DFT results

| Compound | System | Method | Remark | Result |
|---|---|---|---|---|
| adsorbate-free In0.5Ga0.5As(110) | etch step *AsH + HBr(g) → Br (on 1 In) + *AsH-H (HBr splitting its H-Br bond; once the site has reacted with 1 HBr), 1.46 nm² supercell | r2SCAN+rVV10 | the alloy is an ordered stand-in | As-H distance at the transition state (a bond that the reaction forms) 1.76 Å; scissile Br–H bond length in the transition structure 1.82 angstrom; lower bound for the imaginary wavenumber at the transition state 395 cm-1 |
| bare InAs(110) | etch step *AsH2 + *AsH → *As + AsH3(g) (AsH3 forming from AsH2 and a neighbouring AsH; once the site has reacted with 3 HBr), 1.57 nm² cell | r2SCAN+rVV10 | - | r(As-H) at the TS, bond formed 1.93 angstrom; r(As-H) at the TS, bond broken 1.76 angstrom; As–In distance at the saddle point, shorter of two bonds broken by the reaction 2.66 angstrom; As–In distance at the saddle point, longer of two bonds broken by the reaction 3.63 angstrom; lower bound on the imaginary-mode wavenumber of the transition state 566 cm-1 |